Simulation summary

Compound  Space group  Method  net spin moment [μB per atom]
Hf2VS2Se4  Cm  r2SCAN+SOC  0.1
tetragonal Al2MnNi3  P4/mmm, no. 123  SCAN  0.8